Calculated properties

According to PET-OMAD-S (machine-learned potential), orthorhombic lead zinc sulfide PbZnS₂ in Pmn2₁, no. 31 has a ΔEf of -0.6 eV/atom.

According to HSE06 hybrid DFT, Sn2STe3 in P-3m1 (remark: doubtful: it includes the strain energy of another functional's geometry) has a ΔEf of 0.0 eV/atom.